{"formula": "Mo(110) with one threefold-site O atom per two top-layer Mo atoms (2×1 periodicity)", "case": "surface Mo atom (bonded to H, O and 10 Mo; 1.1 Å below the adsorbate-free surface's top heavy atom) beside the adsorbed product of the step H2O → OH* + H* (H2O dissociates at a bond to H), adsorbed at an areal density of 0.89/nm²", "xc": "r²SCAN ΔSCF on r²SCAN+rVV10 geometries", "remark": "the product may have lower forms", "core-level Mo 3d5/2 binding energy (from the Fermi level, calibrated to one measured line) [eV]": 228.12, "core-level Mo 3d5/2 binding-energy shift (relative to the substrate's own line) [eV]": 0.23, "initial-state part of the Mo 3d5/2 shift (relative to the substrate's own line) [eV]": 0.29, "final-state (screening) part of the Mo 3d5/2 shift (relative to the substrate's own line) [eV]": -0.06}